Computed values

gas-phase reaction GaCl3(NH3) → GaCl3 + NH3
functional: PBE0-D3(BJ)
Ga-N bond length to the leaving ligand in the reactant: 2.061 angstrom
total Mayer-Wiberg bond order to the leaving ligand: 0.44
relaxed force constant (1/compliance constant) of the scissile bond: 124 N/m
q_Bader(leaving ligand) in the reactant: 0.16 e
unrelaxed electronic dissociation energy: 165 kJ mol⁻¹